Simulation summary

## a-In-Zn-O (cation ratio In:Zn = 1:5), O atom (neighbours Zn at 1.96 Å (which has 4 O), Zn at 1.97 Å (4 O), In at 2.18 Å (6 O), Zn at 2.35 Å (5 O)), defect-free, quenched sample 6, 1 eV broadening, energy scale calibrated to ZnO's measured peak
LAK with a full core hole on r2SCAN geometries results
remark: not checked against measurements; a learned potential made the glass
X-ray absorption cross-section σ at O K-edge peak 1 of 3: 0.91 Mb
absolute height of the 2nd of 3 peaks in the oxygen K-edge absorption spectrum: 0.93 Mb
O K-edge XANES intensity at the top of peak 3 of 3 (as a cross section): 0.51 Mb

## tantalum mononitride (TaN) [Fm-3m], unsupported 1.09-nm-thick nanosheet with (110) faces, made, 7 atomic layers
DFT (r2SCAN) results
remark: magnetic here, unlike the bulk, perhaps spuriously
maximum atomic magnetic moment: 0.32 μB
minimum atomic magnetic moment m_min (negative when opposite to the largest moment): -0.01 μB
net magnetic moment per 14-atom cell (sum of atomic moments): 0.73 μB

## α-cristobalite SiO2(101) with 4.9 single silanols per nm², reaction O-Mn(EtCp)* + NH3 → O-Mn(NH2)* + EtCpH (co-reactant's ligand exchange; following O-H* + Mn(EtCp)2 → O-Mn(EtCp)* + EtCpH; the grafted Mn is bonded to one O and one OH of the surface), 1.63 nm² cell
transition-state theory on rev-vdW-DF2//r2SCAN+rVV10 results
remark: r2SCAN+rVV10 missed its lab check on barriers; a lower path may exist
log10 of the number of barrier crossings per second per free site from the gas at 1 Torr, 100 °C: -3.4
log10 of the number of barrier crossings per second per free site from the gas at 1 Torr, 200 °C: -2.3
log10 of the number of barrier crossings per second per free site from the gas at 1 Torr, 300 °C: -1.5
log10 of the number of barrier crossings per second per free site from the gas at 1 Torr, 400 °C: -1.0
log10 of the surface reaction rate constant in s⁻¹, starting from the adsorbed state, at 100 °C: -3.2
log10 of the surface reaction rate constant in s⁻¹, starting from the adsorbed state, at 200 °C: 0.0

## interstitial O near the Al2O3/Al0.25Ga0.75N(0001) interface, 5.9 Å into the Al0.25Ga0.75N from interface 1, the Ga face, (0001), of Al0.25Ga0.75N against Al2O3, bonded to 1 Al + 3 Ga at charge +2, bonded to 1 Al + 2 Ga at charge -2
hybrid DFT (HSE06) results
remark: one site in one model; this method missed its lab check
A_iso(14N) of the atom with the highest spin population, q = -1: 33.0 MHz

## dissociation of adsorbed NH3 into adsorbed NH2 and H on PF3-precovered Ir(111) (2.9 PF3 per nm²), 1.03 nm² cell
r2SCAN+rVV10//rev-vdW-DF2 results
remark: the same calculation in rev-vdW-DF2 missed its lab check on clean surfaces' barriers
E_TS − E_IS, with the adsorbed reactant as initial state: 1.43 eV
reverse barrier referenced to the products adsorbed separately: 1.08 eV
ΔE_a,app (covered − clean), with gas-phase reference states: 0.03 eV

## a-In–Ga–Zn–O with cation ratio In:Ga:Zn = 2:1:3, O atom (bonded to 1 In and 3 Zn; 3.49 Å from the defect) at interstitial H (charge +1; as a hydroxyl; nearest metals In at 2.5 Å, Zn at 2.6 Å, In at 2.6 Å, Zn at 2.7 Å and Zn at 2.8 Å)
DFT (r2SCAN) results
remark: such values missed their lab check; a learned potential made the glass
¹⁷O quadrupole coupling C_Q (eQV_zz/h): 2.24 MHz
asymmetry η_Q of the quadrupole coupling tensor: 0.09

## reaction Zr(CH3)Cp2Cl* → ZrCp2Cl* + CH3* on Al-terminated D023-ZrAl3(110)
optB88-vdW//rev-vdW-DF2 results
remark: the same calculation in rev-vdW-DF2 missed its lab check; only an estimate, as no saddle converged
E_TS − E_IS, with the adsorbed reactant as initial state: 0.62 eV

## stepped (000-1) surface of 4H-SiC (bilayer step height), all other surface sites capped by H, reaction H(g) + CH3* → CH4(g) (abstraction by a radical) at a surface Si atom at a step's edge, a neighbouring Si bears H, 2.62 nm² cell
transition-state theory on HSE06-D3(BJ)//r2SCAN+rVV10 results
remark: r2SCAN+rVV10 missed its lab check on barriers
log10 of the number of barrier crossings per second per free site from the gas at 1 Torr, 1100 °C: 2.3
log10 of the number of barrier crossings per second per free site from the gas at 1 Torr, 1350 °C: 2.8
log10 of the number of barrier crossings per second per free site from the gas at 1 Torr, 1600 °C: 3.2

## breaking of the In-O bond in [In(OH)3-OSi(OH)3]⁻ (a model cluster for indium silicate) by HF in aqueous solution, 3 further explicit waters, etchant at 1 mol/L, a path on which the metal first binds the new group
PBE0-D3(BJ)/SMD//B3LYP-D4 results
remark: this method missed its lab check; the change with temperature is unreliable; the metal has fewer neighbors than in many solids, so may react far more easily than its film; the metal may hold too few waters; ωB97M-V's barriers on metals are below measured ones; forms with a further bridge, which can be much lower, were left out
log10 of the per-bond transition state theory rate in s⁻¹ at 80 °C in 1 M etchant: 8.8

## amorphous Ga-Zn oxide (Ga:Zn = 2:1), Ga atom (with a share of the trapped electrons; neighbours O at 1.87, 1.94 and 1.95 Å; nearest metal Zn at 2.33 Å; 5.92 Å from the defect) at interstitial H (charge -1; as a hydroxyl; nearest metals Zn at 2.3 Å, Ga at 2.4 Å, Zn at 2.9 Å, Ga at 2.9 Å and Ga at 3.1 Å)
LAK ΔSCF on r2SCAN geometries results
remark: not checked against measurements; a learned potential made the glass; metals trap two of the electrons; includes a lasting rearrangement of the glass; without the cell's charged background, about 0.2 eV higher per unit of positive charge
XPS chemical shift ΔE_b of the Ga 2p level relative to its mean in the defect-free film: -1.01 eV

## a-Ni54Al36C10, melt-quenched
DFT (PBEsol) results
remark: some light atoms bonded to each other; not fully relaxed; a learned potential made the glass
typical C–C nearest-neighbor distance: 3.04 Å
typical interatomic distance from carbon to the closest aluminum: 2.21 Å
typical interatomic distance from carbon to the closest nickel: 1.88 Å
typical Al–Al nearest-neighbor distance: 2.69 Å
typical interatomic distance from aluminum to the closest nickel: 2.35 Å
typical Ni–Ni nearest-neighbor distance: 2.45 Å

## C interstitial near the SiO2/4H-SiC(1-100) interface, 6.2 Å into the 4H-SiC from interface 2, bonded to 1 C + 2 Si at charge +2, bonded to 4 Si at charge -2
HISS results
remark: one site in one model; its depth differs with its charge; the same calculation in HSE06 missed its lab check
effective electron correlation energy, U_eff, of the defect in charge state 0: 1.10 eV

## ZnO:Mo (P6₃mc) with [Mo] = 5.9×10²⁰ cm⁻³ (1.39% of Zn sites), periodic array of neutral dopants, at the undoped r2SCAN lattice, site symmetry 3m, no spin-orbit coupling
DFT (r2SCAN) results
remark: not checked against measurements
Fermi level position above the CBM (pristine host, same electron density, compensating jellium): 1.222 eV

## uncovered (100) face of Si0.5Ge0.5, reconstructed into asymmetric dimers with primitive (2×2) periodicity, O atom (bonded to O, and to Si of the surface) of intact adsorbed O3, coverage 0.82 per nm²
r2SCAN ΔSCF on r2SCAN+rVV10 geometries results
remark: not checked against measurements; one random arrangement of the alloy; at best metastable, as a reacted form is lower; less sure, as electrons probably drifted into a level that the hole pulls down
O 1s binding energy shift relative to O bonded to O in gas-phase O3: -5.69 eV
final-state contribution ΔE_final to the O 1s BE shift from O bonded to a neighboring O in gaseous O3: -3.80 eV

## ordered Hf0.5Zr0.5O2 [Pc], (Sc_Hf + Sr_Hf) complex, polar orthorhombic phase, Hf and Zr in alternate (001) planes, charge 0, spin 1/2, about C1 symmetry, nucleus: O with 2 Hf at 2.04 to 2.13 Å and 1 Zr at 2.16 Å, 4.56 Å from the atom with the most spin
PBEsol on HSE06 geometries results
remark: a lower, rearranged state exists
¹⁷O Fermi contact term: -2.17 MHz
¹⁷O dipolar hyperfine coupling T (A∥ = a_iso + 2T): -5.35 MHz
¹⁷O C_Q: 1.05 MHz
local spin population from Voronoi analysis: 0.034 electrons

## the reaction NH3* + F* → NH2* + HF* on Rh(111) precovered with 11.9 F per nm², 1.01 nm² cell
optB88-vdW//rev-vdW-DF2 results
remark: the same calculation in rev-vdW-DF2 missed its lab check on clean surfaces' barriers; the barrier may be too high, as the path starts above the reactants' lowest state; the saddle has no imaginary mode on a rigid slab
activation energy E_a (reference: reactants adsorbed separately): 1.51 eV

## a-HfAl2O5, reaction Al-O + HCl → Al-Cl + H-O of one molecule with one Al-O bond, at one 1.99 Å bond picked for a low transition state, with the attacked Al bonded to 5 O, and the leaving O to 2 Al and 1 Hf at angles of 86° and 130° to the bond
r2SCAN+rVV10 results
remark: this method missed its lab check on reaction energies; a learned potential made the glass; other bonds change too; the search is unsure in glasses with a metal; the molecule falls apart with no barrier
E(product) − E(empty glass) − E(free molecule): -0.35 eV

## interstitial Si near the interface of SiO2 on Si(001) (model 3), 2.3 Å into the amorphous SiO2 from interface 1, bonded to 2 O + 2 Si at charge +2, bonded to 3 Si at charge -2
hybrid DFT (HSE06) results
remark: one site in one model; shallow levels aren't counted; includes a wider rearrangement of the stack; the defect moves or rebonds away from this site
equilibrium charge state for any Fermi level position in the Si gap: 0.00 e

## divanadium nitride (V2N) [P-31m], Os impurity, rich limits set by the pure elements or spontaneous vacancies, ignoring other compounds
optB86b-vdW on r2SCAN geometries results
remark: not checked against measurements
Q_int (equilibrium, V-rich, from the most stable site): 5.01 eV
Q_int (equilibrium, N-rich, from the most stable site): 6.65 eV

## the aqueous oxidation of the Ge-Ge bond of GeH2(GeH3)-GeH3 (a cluster model of germanium) by HO2⁻, 2 further explicit waters, etchant at 1 mol/L, one-step oxidation
LC-ωPBE-D3(BJ)/SMD//B3LYP-D4 results
remark: this method missed its lab check; ωB97M-V's barriers for Ge and SiGe are far above those from measured etch rates
Gibbs free energy of activation ΔG‡ at 25 °C for the greatest climb from the reactants or any previously reached minimum: 151.5 kJ mol⁻¹
log10 of the per-bond transition state theory rate in s⁻¹ at 25 °C in 1 M etchant: -13.8

## F interstitial at the coincidence-lattice interface between RuAl(110) and Ti(0001), one solute atom per 1.26 nm², matched at 10:18 surface cells, rotated by 5.3°, Ti strained by -2.2% and -4.2%
DFT (PBEsol) results
remark: the same calculation in r2SCAN missed its lab check; an idealized interface, with no sites tried inside the Ti; a lower, rearranged form isn't counted; the conductor would break within itself first
ΔW_sep per solute atom (Rice-Wang), solute on the Ti fracture surface, negative for embrittlement: -2.37 eV

## bare (111)-oriented silver surface, ordered monolayer of the sulfonic acid C6H6O3S (R-SO3H → RSO3* + ½ H2, R = phenyl)
BEEF-vdW on rev-vdW-DF2 geometries results
remark: not checked against measurements; a small difference, which magnifies errors
incremental reaction energy per added molecule (3.47 → 3.97 nm⁻², negative if exothermic): -0.9 eV
incremental reaction energy per added molecule (3.97 → 4.63 nm⁻², negative if exothermic): -0.9 eV

## a-In-Ga-O (cation ratio In:Ga = 1:2), O atom (bonded to 1 In and 2 Ga; 2.96 Å from the defect) at an O vacancy (charge +2; the missing O was bonded to 1 In and 2 Ga; nearest metals Ga at 2.0 Å, Ga at 2.1 Å, In at 2.2 Å, Ga at 3.3 Å and Ga at 3.5 Å)
HSE06 on r2SCAN geometries results
remark: such values missed their lab check; a learned potential made the glass
¹⁷O quadrupole coupling C_Q (eQV_zz/h): 5.53 MHz

## NH-precovered Mo(321) (12.6 NH per nm²) with adsorbed MoO2Cl2, 1.11 nm² cell
r2SCAN+rVV10//rev-vdW-DF2 results
remark: the same calculation in rev-vdW-DF2 missed its lab check on clean surfaces; a bond is so stretched that an adsorbate may be little more than its pieces; it may split as it lands
E_ads (negative if bound): -3.94 eV

## saddle-point configuration for an inward N hop at the Si-terminated NbSi2(10-12) surface, 1.0 N atoms/nm², between its most stable site on the surface and that up to 2.15 Å deep
rev-vdW-DF2 results
N vib. freq. (fixed host, lower of 2 modes ⊥ to path): 310 cm⁻¹
vibrational wavenumber of N in the frozen host (upper of two modes normal to the path): 723 cm⁻¹

## a-In–Ga–Zn–O with cation ratio In:Ga:Zn = 3:1:2, O atom (neighbours Ga at 2.00 Å (which has 4 O), Ga at 2.07 Å (5 O), Zn at 2.14 Å (4 O), In at 2.16 Å (5 O); 2.42 Å from the defect) at an O vacancy holding one H (charge +1; as H on metal; the missing O was bonded to 3 In and 1 Ga; nearest metals Ga at 1.9 Å, In at 2.2 Å, In at 2.3 Å, In at 2.7 Å and Zn at 3.0 Å)
HSE06 on r2SCAN geometries results
remark: such values missed their lab check; a learned potential made the glass
¹⁷O quadrupole coupling C_Q (eQV_zz/h): 4.00 MHz
asymmetry η_Q of the quadrupole coupling tensor: 0.77

## a-In-Ga-O (cation ratio In:Ga = 2:1), O atom (of a hydroxyl; neighbours Ga at 1.89 Å (which has 4 O), In at 2.33 Å (6 O), In at 2.35 Å (6 O); H at 1.003 Å; 1.0 Å from the defect) at interstitial H (charge +1; as a hydroxyl; nearest metals Ga at 2.3 Å, In at 2.4 Å, Ga at 2.6 Å, In at 3.0 Å and In at 3.4 Å), 1 eV broadening, energy scale calibrated to ZnO's measured peak
r2SCAN with a full core hole results
remark: such values missed their lab check; a learned potential made the glass
O K-edge absorption threshold (taken at a cross-section of 0.25 Mb): 533.77 eV
O K-edge absorption centroid position in the 528–548 eV window: 539.73 eV
energy of the 1st of 4 peaks in the oxygen K-edge X-ray absorption spectrum: 535.6 eV
hν at the 2nd of 4 O K-edge absorption maxima: 537.6 eV
O K-edge XAS peak energy E_peak (3rd of 4): 540.4 eV
energy of the 4th of 4 peaks in the oxygen K-edge X-ray absorption spectrum: 544.6 eV

## a shorted capacitor of polar (Pca21) Hf0.5Zr0.5O2 (111) between Pt(111) electrodes, 6 cation planes thick, ordered alloy, fcc Pt strained to fit the film, abrupt single-domain model, polarization counted from cubic fluorite, with 1/2 O added and 1/2 H added for each outermost cation at its top interface, polarized toward the top interface
HSE06 band edges on the r2SCAN+rVV10 line-up results
remark: this method missed its lab check; an electrode reconstructed
Φ_n (P pointing away from the interface): 2.93 eV
electron SBH at the interface on the head side of the polarization vector: 3.19 eV
E_F − E_V at the interface that the polarisation points away from: 2.82 eV
hole barrier height for polarization directed toward the interface: 2.56 eV

## gaseous SnH2(PH3), name: dihydrido(phosphine)tin
G0W0@ωB97X-D3(BJ)//ωB97X-D3(BJ) results
ionization energy of occupied level 1, counted from the highest, degenerate levels grouped: 8.0 eV

## monoclinic HfO2 [P21/c], Ba on Hf's site next to Ba on Hf's site, charge -1, spin 1/2, about C1 symmetry, nucleus: Hf with 7 O at 2.07 to 2.32 Å, 3.79 Å from the atom with the most spin
hybrid DFT (HSE06) results
remark: this charge is never the stable one
local spin population from Voronoi analysis: 0.010 electrons
atomic p spin population ρ_p (PAW sphere): 0.002 electrons
integrated d spin density inside the atomic PAW sphere: 0.008 electrons

## a-Ga-Zn-O (cation ratio Ga:Zn = 5:1), O atom (bonded to 2 Ga and 1 Zn; 1.81 Å from the defect) at interstitial H (charge -1; as a hydroxyl; nearest metals Ga at 2.3 Å, Zn at 2.4 Å, Ga at 2.6 Å, Ga at 3.1 Å and Zn at 3.2 Å)
LAK on r2SCAN geometries results
remark: such values missed their lab check; a learned potential made the glass; metals trap two of the electrons
¹⁷O quadrupole coupling C_Q (eQV_zz/h): 3.74 MHz

## restructured fluorinated hexagonal-La2O3(0001) slab with F, after HF adsorption at 1.7 per nm², reaction HF(g) → HF(surface, split or whole), 1.20 nm² cell
RPBE//r2SCAN+rVV10 results
remark: not checked against measurements; a rebuilt layer, which a real surface needn't reach
avg. reaction energy, zero to current coverage: -0.62 eV
average reaction energy from 0.8 per nm² to this coverage: -0.79 eV